{"formula": "CoAu2CuSn2", "sg": "Immm, no. 71", "case": "+1.5% uniaxial strain along [100], other dimensions held", "xc": "AM05", "remark": "not the ground state", "density of states within about 0.2 eV of the Fermi energy [states/eV per atom]": 0.675, "spin polarization ratio near the Fermi energy [%]": -36.95, "maximum atom-resolved spin moment [Bohr magnetons]": 0.922}
{"formula": "BaSrPdAg", "sg": "Amm2", "case": "+2% biaxial strain in the (001) plane", "xc": "MS1", "density of states within about 0.2 eV of the Fermi energy [states/eV per atom]": 0.528, "average band velocity magnitude at E_F [10⁵ m/s]": 4.692, "ΔE vs. the undeformed cell [meV atom⁻¹]": 3.546, "average in-plane stress (tensile positive) [GPa]": 0.859}
{"formula": "AuGaO2", "sg": "R-3m, no. 166", "case": "at 5 GPa", "xc": "LDA", "density of states within about 0.2 eV of the Fermi energy [states/eV per atom]": 0.061}
{"formula": "TiNbMoCo", "sg": "F-43m, no. 216", "xc": "AM05", "density of states within about 0.2 eV of the Fermi energy [states/eV per atom]": 0.658, "maximum atom-resolved spin moment [Bohr magnetons]": 0.000}
{"formula": "La3RhAl3Sn2", "sg": "P-62m, no. 189", "xc": "LDA", "density of states within about 0.2 eV of the Fermi energy [states/eV per atom]": 0.392}
{"formula": "HgSn2Se2Te", "sg": "P3m1, no. 156", "xc": "r2SCAN+SOC", "density of states within about 0.2 eV of the Fermi energy [states/eV per atom]": 0.298}
{"formula": "Ba2CeRuO6", "sg": "Fm-3m, no. 225", "xc": "r²SCAN", "density of states within about 0.2 eV of the Fermi energy [states/eV per atom]": 0.401, "spin polarization ratio near the Fermi energy [%]": -100}
{"formula": "AgSc2In", "sg": "P4/mmm, no. 123", "case": "on the lattice of MgSc2In", "xc": "HSE06", "density of states within about 0.2 eV of the Fermi energy [states/eV per atom]": 0.508, "average band velocity magnitude at E_F [10⁵ m/s]": 5.767}
{"formula": "Ag2AsS3", "sg": "Imm2, no. 44", "case": "-4.5% biaxial strain in the (100) plane, other dimensions held", "xc": "TM", "remark": "doubtful: it relaxed to a cell whose proportions differ from the given one's by over 8%", "density of states within about 0.2 eV of the Fermi energy [states/eV per atom]": 0.552, "ΔE vs. the undeformed cell [meV atom⁻¹]": 31.04, "average in-plane stress (tensile positive) [GPa]": -5.516}
{"formula": "CoAuIn", "sg": "Imma", "xc": "PBEsol", "density of states within about 0.2 eV of the Fermi energy [states/eV per atom]": 0.893, "Hill-averaged shear modulus G_H [GPa]": 57.25, "E_VRH [GPa]": 149.5, "polycrystalline Poisson's ratio ν (Hill average)": 0.305, "polycrystalline P-wave velocity [km s⁻¹]": 4.205, "polycrystalline transverse sound velocity [km s⁻¹]": 2.226}
{"formula": "Mg3Ru", "sg": "P63/mmc", "xc": "PBEsol+SOC", "density of states within about 0.2 eV of the Fermi energy [states/eV per atom]": 0.587}
{"formula": "Mo3Cu", "sg": "P2/m, no. 10", "xc": "r2SCAN+SOC", "density of states within about 0.2 eV of the Fermi energy [states/eV per atom]": 0.710, "average band velocity magnitude at E_F [10⁵ m/s]": 4.088}
{"formula": "TiTa3Si2", "sg": "Fmm2, no. 42", "xc": "optB88-vdW", "density of states within about 0.2 eV of the Fermi energy [states/eV per atom]": 0.626}
{"formula": "MoCr7", "sg": "I4/mmm, no. 139", "case": "-1% biaxial strain in the (001) plane", "xc": "SCAN", "density of states within about 0.2 eV of the Fermi energy [states/eV per atom]": 0.610}
{"formula": "Ga2GeTe4", "sg": "C2/m, no. 12", "case": "on the lattice of Sc2GeTe4", "xc": "PBEsol", "density of states within about 0.2 eV of the Fermi energy [states/eV per atom]": 0.420}
{"formula": "Y4AgAl3", "sg": "Pmmm, no. 47", "xc": "PBEsol", "density of states within about 0.2 eV of the Fermi energy [states/eV per atom]": 0.652, "Hill-averaged shear modulus G_H [GPa]": 34.72, "E_VRH [GPa]": 89.28, "polycrystalline Poisson's ratio ν (Hill average)": 0.286, "polycrystalline P-wave velocity [km s⁻¹]": 4.840, "polycrystalline transverse sound velocity [km s⁻¹]": 2.651}
{"formula": "TiZr5C3", "sg": "R3, no. 146", "xc": "r²SCAN", "density of states within about 0.2 eV of the Fermi energy [states/eV per atom]": 0.599}
{"formula": "WV2S6", "sg": "R-3, no. 148", "xc": "vdW-DF", "density of states within about 0.2 eV of the Fermi energy [states/eV per atom]": 0.723}
{"formula": "SrPt3P", "sg": "I4mm, no. 107", "case": "on the lattice of CaPt3P", "xc": "PBEsol", "density of states within about 0.2 eV of the Fermi energy [states/eV per atom]": 0.577, "isotropically averaged Drude plasma energy [eV]": 3.940, "unscreened plasma energy in the basal plane [eV]": 3.381, "bare c-axis plasma frequency ω_p,c [eV]": 4.869, "direction-averaged ρλ [10⁻¹⁶ Ω m²]": 12.82, "resistivity–mean free path product in the basal plane [10⁻¹⁶ Ω m²]": 18.41}
{"formula": "Mg7Sb", "sg": "P-6m2, no. 187", "xc": "r²SCAN", "density of states within about 0.2 eV of the Fermi energy [states/eV per atom]": 0.317}
{"formula": "MnCo2Al3", "sg": "P4/mmm, no. 123", "xc": "r2SCAN+SOC", "density of states within about 0.2 eV of the Fermi energy [states/eV per atom]": 0.406, "maximum atom-resolved spin moment [Bohr magnetons]": 2.485, "largest orbital moment magnitude on any atom [Bohr magnetons]": 0.020}
{"formula": "Hf2AlC MAX phase", "sg": "P63/mmc, no. 194", "case": "on the lattice of Hf2GaC", "xc": "r²SCAN", "density of states within about 0.2 eV of the Fermi energy [states/eV per atom]": 0.283}
{"formula": "YScAl6", "sg": "P-6m2", "xc": "PBEsol+SOC", "density of states within about 0.2 eV of the Fermi energy [states/eV per atom]": 0.379}
{"formula": "TiNbRh2Pt2Zn2", "sg": "C222, no. 21", "xc": "PBEsol", "density of states within about 0.2 eV of the Fermi energy [states/eV per atom]": 0.363, "Hill-averaged shear modulus G_H [GPa]": 83.60, "E_VRH [GPa]": 223.3, "polycrystalline Poisson's ratio ν (Hill average)": 0.336, "polycrystalline P-wave velocity [km s⁻¹]": 5.191, "polycrystalline transverse sound velocity [km s⁻¹]": 2.582}